DFT results

According to HSE06 on r2SCAN geometries, Bi-doped SiGe (F-43m, 3.7×10²⁰ cm⁻³, 1.56% of Si sites substituted) (ordered alloy supercell, periodic charge-neutral doping, pristine r2SCAN lattice constants, SOC not included) (remark: not checked against measurements) has a number of free electrons per dopant atom of 1 and a calculated host bandgap before doping of 1.092 eV.